DFT results

[r2SCAN molecular dynamics] initially bare Al(111), then modified (added O: 7.3 per nm²), recoil ejection of O from the surface, kick along the outward normal to the O atom, which has 3 O-Al bonds to the surface and is outermost, 0.83 nm² cell at 0 K, one trajectory after a recoil of 10.56 eV: site-projected magnetic moment of the O (atomic spheres) at 4.87 fs = 0.00 Bohr magnetons, site-projected magnetic moment of the O (atomic spheres) at 10.37 fs = 0.00 Bohr magnetons, site-projected magnetic moment of the O (atomic spheres) at 15.98 fs = 0.64 Bohr magnetons, site-projected magnetic moment of the O (atomic spheres) at 24.37 fs = 0.98 Bohr magnetons, site-projected magnetic moment of the O (atomic spheres) at 34.43 fs = 1.14 Bohr magnetons, site-projected magnetic moment of the O (atomic spheres) at 44.12 fs = 1.21 Bohr magnetons
[r2SCAN molecular dynamics] initially clean Cu(111) surface with O at a coverage of 9.1 × 10¹⁴ cm⁻², recoil ejection of O from the surface, single trajectory, topmost O bonded to 3 Cu atoms of the slab and given 6.88 eV of kinetic energy along the outward normal, 0.66 nm² supercell, T = 0 K: site-projected magnetic moment of the O (atomic spheres) at 6.1 fs = 0.00 Bohr magnetons, site-projected magnetic moment of the O (atomic spheres) at 13.59 fs = 0.00 Bohr magnetons, site-projected magnetic moment of the O (atomic spheres) at 24.32 fs = 1.12 Bohr magnetons, site-projected magnetic moment of the O (atomic spheres) at 35.96 fs = 1.26 Bohr magnetons, site-projected magnetic moment of the O (atomic spheres) at 53.2 fs = 1.37 Bohr magnetons
[r2SCAN molecular dynamics] initially bare cubic TaN(100), then modified (N replaced by O: 7.8 per nm²), recoil ejection of O from the surface, kick along the outward normal to the O atom, which has 2 O-Ta bonds to the surface and is outermost, 0.77 nm² cell at 0 K, one trajectory after a recoil of 9.367 eV: site-projected magnetic moment of the O (atomic spheres) at 5.24 fs = 0.00 Bohr magnetons, site-projected magnetic moment of the O (atomic spheres) at 11.57 fs = 0.00 Bohr magnetons, site-projected magnetic moment of the O (atomic spheres) at 20.23 fs = 0.98 Bohr magnetons, site-projected magnetic moment of the O (atomic spheres) at 29.6 fs = 1.18 Bohr magnetons, site-projected magnetic moment of the O (atomic spheres) at 44.1 fs = 1.33 Bohr magnetons, site-projected magnetic moment of the O (atomic spheres) at 60.89 fs = 1.37 Bohr magnetons